Sc1 Zr8 (P6/mmm); DFT-r2SCAN; lattice constant a 8.708 Å; lattice constant c 3.164 Å; density 6.192 g/cm³; mean distance to the closest neighbouring atom 2.964 Å; shortest interatomic distance d_min 2.864 Å